Computed values

compound & symmetry & case & theory & net spin on the atom (in its Voronoi cell) [electrons] \\
\hline
4H-SiC & No. 186 & Ti at the Si position neighboring O at an interstitial site, 4H polytype, charge +1, spin 1/2, on the quasi-cubic site of Si, about Cs symmetry, nucleus: Si with 1 O at 1.69 Å and 3 C at 1.83 to 1.86 Å, 2.67 Å from the atom with the most spin & r2SCAN on HSE06 geometries & 0.012 \\